Computed values

[r²SCAN+D3(BJ)] AgF2 in Immm, +4.5% biaxial strain in the (010) plane: perpendicular strain ε⊥ along the (010) normal = -6.748 %